gas-phase dissociative ionization e⁻ + InH3(PMe3) → InH2(PMe3) + H⁺ + 2 e⁻ by CCSD(T)//ωB97X-D3(BJ) (remark: not checked against measurements) -> thermochemical threshold energy at 0 K 16.72 eV
the gas-phase dissociative ionization e⁻ + LiCl → Li⁺ + Cl + 2 e⁻ by PBE0-D3(BJ)//ωB97X-D3(BJ) (remark: not checked against measurements) -> thermochemical threshold energy at 0 K 10.19 eV